First-principles data

Calculations on SiMe3(OEt) adsorbed on α-cristobalite SiO2(101) with 4.9 single silanols per nm² (associative (non-dissociative) adsorption at 0.61 nm⁻²) with r²SCAN+rVV10 yield a shortest hydrogen bond (O-H···O, from the surface's H to the acceptor) of 1.61 Å, a largest change in Si-O bond length on adsorption of 0.022 Å, a largest change in C-O bond length on adsorption of 0.019 Å and a largest change in Si-C bond length on adsorption of -0.011 Å.